DLPNO-CCSD(T)/CBS//B3LYP-D4 plus ωB97M-V/SMD solvation gives the aqueous-phase reaction between H<sub>2</sub>O and Si(OH)<sub>3</sub>(CH<sub>2</sub>F) forming CH<sub>3</sub>F and Si(OH)<sub>4</sub> (1 molar in pure water, molecules treated as undissociated, explicit solvent omitted) (remark: checked against only a few measurements) a Gibbs free energy change for the reaction at 25 °C of -123.9 kJ/mol.
r²SCAN+rVV10//rev-vdW-DF2 predicts that the elementary step HCHO* → CH<sub>2</sub>* + O* at the Al/Ru-terminated (110) surface of RuAl (remark: the same calculation in rev-vdW-DF2 missed its lab check; the slab's lower magnetic state isn't used) has an activation energy from the adsorbed reactant of 0.77 eV and a transition-state energy referenced to the vapor-phase reactant of -1.23 eV.